Calculated properties

Ca2AlTaO6 (space group Fm-3m) by r2SCAN meta-GGA -> static k value 112; vs observed: Ca(Al0.5Ta0.5)O3 (alloy, perovskite, P21/c): static permittivity 20 (ceramic, microwave frequency)